{"compound": "W₄Ni₃", "space_group": "Cm", "system": "(010)-oriented surface, 6.6 Å slab", "method": "r2SCAN+rVV10", "remark": "doubtful: it includes the strain energy of another functional's geometry", "surface energy γ [J m-2]": 3.24}
{"compound": "Heusler VNi₂Al", "system": "(110)-oriented surface, 6.1 Å slab", "method": "DFT-PBEsol", "surface energy γ [J m-2]": 2.20}
{"compound": "Sc₂TiO₅", "space_group": "Cmcm", "system": "(001)-oriented surface, 10.0 Å slab", "method": "r2SCAN+D3(BJ)", "surface energy γ [J m-2]": 1.23}
{"compound": "L12 TaRh₃", "system": "(111)-oriented surface, 13.3 Å slab", "method": "DFT-PBEsol", "surface energy γ [J m-2]": 2.76}
{"compound": "Na₂UO₄", "space_group": "Pbam", "system": "(100)-oriented surface, 14.2 Å slab", "method": "MS0", "remark": "doubtful: it includes the strain energy of another functional's geometry", "surface energy γ [J m-2]": 0.55}
{"compound": "TiCoSi4", "space_group": "R-3m", "system": "(11-20) surface, 3.6 Å film", "method": "DFT (LDA)", "remark": "doubtful: it includes the strain energy of another functional's geometry", "surface energy γ [J m-2]": 1.84}
{"compound": "Mg₈Ag₆Sn", "space_group": "R3̄", "system": "(0001)-oriented surface, 11.2 Å slab", "method": "DFT (LDA)", "remark": "doubtful: it includes the strain energy of another functional's geometry", "surface energy γ [J m-2]": 0.87}
{"compound": "MgSc2B6", "space_group": "P6/mmm", "system": "(10-10) surface, 4.7 Å film", "method": "WC", "remark": "doubtful: it includes the strain energy of another functional's geometry", "surface energy γ [J m-2]": 3.45}
{"compound": "NaO", "space_group": "Cmce", "system": "(110)-oriented surface, 8.6 Å slab", "method": "DFT-r2SCAN", "surface energy γ [J m-2]": 0.64}
{"compound": "InMnGaF₆", "space_group": "P312", "system": "(112̄0)-oriented surface, 10.9 Å slab", "method": "HISS", "remark": "doubtful: it includes the strain energy of another functional's geometry", "surface energy γ [J m-2]": 0.33}
{"compound": "Ba₂CdP₂", "space_group": "Cmc2₁", "system": "(100)-oriented surface, 6.7 Å slab", "method": "PET-OMAD-S (machine-learned potential)", "surface energy γ [J m-2]": 0.82}
{"compound": "TiTaO₄", "space_group": "P2/c", "system": "(010)-oriented surface, 5.6 Å slab", "method": "PET-OMat-S (machine-learned potential)", "surface energy γ [J m-2]": 0.88}
{"compound": "WCr", "space_group": "Imma", "system": "(001)-oriented surface, 17.0 Å slab", "method": "r2SCAN+rVV10", "surface energy γ [J m-2]": 3.74}
{"compound": "RhCo", "space_group": "P4/mmm", "system": "(110) surface, 9.2 Å film", "method": "WC", "remark": "doubtful: it includes the strain energy of another functional's geometry", "surface energy γ [J m-2]": 2.65}
{"compound": "2H-CuAlO₂", "system": "(101̄0)-oriented surface, 12.3 Å slab", "method": "DFT-HSE06", "surface energy γ [J m-2]": 0.96}
{"compound": "BaRh₂In", "space_group": "P6₃/mmc", "system": "(101̄0)-oriented surface, 12.0 Å slab", "method": "DFT-r2SCAN", "surface energy γ [J m-2]": 1.22}
{"compound": "FePd₃", "space_group": "R3̄m", "system": "(112̄0)-oriented surface, 8.2 Å slab", "method": "r2SCAN+rVV10", "surface energy γ [J m-2]": 2.16}
{"compound": "CaMgLaAg", "space_group": "P4mm", "system": "(110)-oriented surface, 5.3 Å slab", "method": "DFT-PBEsol", "surface energy γ [J m-2]": 0.77}
{"compound": "Pt₄Ag", "space_group": "C2/m", "system": "(001)-oriented surface, 6.0 Å slab", "method": "DFT-PBEsol", "surface energy γ [J m-2]": 2.17}
{"compound": "CoNi2Zn", "space_group": "P4/mmm", "system": "(110) surface, 3.6 Å film", "method": "PET-OMat-S (machine-learned potential)", "surface energy γ [J m-2]": 1.93}
{"compound": "LiCaBi", "space_group": "Pnma", "system": "(100)-oriented surface, 15.4 Å slab", "method": "r2SCAN+D3(BJ)-ATM", "surface energy γ [J m-2]": 1.03}
{"compound": "Cs₂GeF₂Cl₄", "space_group": "I4/mmm", "system": "(100)-oriented surface, 10.5 Å slab", "method": "DFT-r2SCAN", "surface energy γ [J m-2]": 0.13}
{"compound": "Co3Si", "space_group": "I4/mmm", "system": "(100) surface, 5.3 Å film", "method": "DFT-PBEsol", "surface energy γ [J m-2]": 2.81}
{"compound": "Ba₅Sr₄", "space_group": "I4/mmm", "system": "(100)-oriented surface, 21.5 Å slab", "method": "HISS", "remark": "doubtful: it includes the strain energy of another functional's geometry", "surface energy γ [J m-2]": 0.31}